Calculated properties

Formula & Space group & System & Functional & Remark & Mean outward relaxation of the nearest neighbours around the defect [angstrom] & Maximum host-atom displacement Δr_max [angstrom] \\
\hline
Hf₂ZrNbO₈ & No. 38 & neutral O vacancy (VO) (site 4 of 6), supercell of 24 atoms & GGA-PBEsol & - & -0.054 & 0.376 \\
CdMgZn₂Se₂Te₂ & No. 35 & neutral Zn vacancy (VZn), supercell of 32 atoms & GGA-PBE & - & -0.103 & 0.250 \\
lithium niobite (LiNbO₂) & No. 194 & neutral Nb vacancy (VNb), supercell of 32 atoms & r²SCAN & - & 0.053 & 0.111 \\
Ho₃ScN₄ & No. 221 & neutral N vacancy (VN) (next to 6 Ho), supercell of 32 atoms & GGA-PBEsol & not the ground state; doubtful: the run may have ended in a false, metastable or unconverged electronic or spin state & 0.057 & 0.057 \\